DFT results

crystal  theory  shortest interatomic distance to Mo at the top of the lowest hopping barrier [Å]  elevation above the unadsorbed surface's outermost atom at the activated state of the easiest hop [Å]  Bader charge at the transition state for the most favourable hop [e]  unsigned Hirshfeld spin moment of the adatom in the transition state for the easiest hop [μ_B]
P_1 on Mo(110)  r2SCAN+rVV10  2.34  1.85  -0.71  0.00